TM run on BiSb5Se9 (Cm) (remark: doubtful: it includes the strain energy of another functional's geometry) finished: enthalpy of mixing ΔH_mix from the R-3m end members Bi2Se3 and Sb2Se3 = 0.224 meV per atom